DFT results

1. tin(IV) oxide(0001) surface in P3_221, slab thickness = 8.5 Å: PET-OMat-S+D3(BJ) (machine-learned potential) surface energy 0.8 J/m²
2. NiTeSe in P3m1, (11-20) surface, 3.7 Å film: WC (remark: doubtful: it includes the strain energy of another functional's geometry) surface energy 0.5 J/m²
3. TiSi in Cmmm, (100) surface, 3.6 Å film: GGA-PBEsol surface energy 1.8 J/m²
4. Ga3AlAs4(11-20) surface in P3m1, slab thickness = 4.0 Å: GGA-PBEsol surface energy 0.6 J/m²
5. tetragonal silicon(IV) sulfide(110) surface, slab thickness = 9.5 Å: GGA-PBEsol (remark: doubtful: it includes the strain energy of another functional's geometry) surface energy 0.8 J/m²
6. bcc gold(001) surface, slab thickness = 5.0 Å: GGA-PBE surface energy 1.0 J/m²; vs experiment: Au (Fm-3m): mean surface energy = 1.37 J/m² (measurement temperature uncertain)
7. CaF2 in Fm-3m, (311) surface, 9.7 Å film: GGA-PBEsol (remark: doubtful: it includes the strain energy of another functional's geometry) surface energy 1.0 J/m²; vs experiment: CaF2 (fluorite, Fm-3m): surface energy = 0.45 J/m² (controlled cleavage)
8. CaMg2 in P63/mmc, (10-10) surface, 5.4 Å film: SevenNet-0 (machine-learned potential) surface energy 0.4 J/m²
9. Zr2SiGe(010) surface in P2_1/m, slab thickness = 7.7 Å: r²SCAN (remark: doubtful: it includes the strain energy of another functional's geometry) surface energy 1.7 J/m²
10. HfZrO4 in Pmmn, (010) surface, 5.4 Å film: GGA-PBEsol (remark: doubtful: it includes the strain energy of another functional's geometry) surface energy 1.9 J/m²
11. Ir2Ni(0001) surface in P-3m1, slab thickness = 6.4 Å: GGA-PBE surface energy 2.0 J/m²
12. CoFe in R-3m, (10-10) surface, 5.7 Å film: MEAM (force field) surface energy 2.3 J/m²
13. MgZn2Te3(11-20) surface in P3m1, slab thickness = 4.4 Å: GGA-PBEsol surface energy 0.3 J/m²
14. NbMo2 in P-3m1, (0001) surface, 11.2 Å film: GGA-PBE surface energy 3.1 J/m²
15. HfTiCu2Ge2(100) surface in I4mm, slab thickness = 5.5 Å: GGA-PBEsol surface energy 2.3 J/m²
16. titanium(II) selenide(100) surface in Pnma, slab thickness = 6.4 Å: PET-OMAD-S (machine-learned potential) surface energy 1.5 J/m²
17. Sn2GeSeTe2(11-20) surface in P3m1, slab thickness = 6.4 Å: PET-OMAD-S (machine-learned potential) surface energy 0.5 J/m²
18. AgO4I(001) surface in I4_1/a, slab thickness = 5.8 Å: SevenNet-0 (machine-learned potential) surface energy 0.1 J/m²
19. PdAuSn2 in P-3m1, (11-20) surface, 6.4 Å film: GGA-PBE surface energy 0.7 J/m²
20. cobalt monoboride(100) surface in Pnma, slab thickness = 10.2 Å: GGA-PBE (remark: doubtful: it includes the strain energy of another functional's geometry) surface energy 3.0 J/m²
21. NiCuZn2(110) surface in Pmmm, slab thickness = 10.4 Å: PET-OMat-S (machine-learned potential) surface energy 1.2 J/m²
22. TiMoCo2Si2(010) surface in Pmc2_1, slab thickness = 6.9 Å: GGA-PBEsol surface energy 3.1 J/m²
23. ScCuTe2(11-20) surface in P3m1, slab thickness = 4.2 Å: MACE-MPA-0 (machine-learned potential) surface energy 0.3 J/m²
24. Al5P4As(100) surface in I-4, slab thickness = 17.4 Å: PBE+D3(BJ) (remark: doubtful: it includes the strain energy of another functional's geometry) surface energy 1.7 J/m²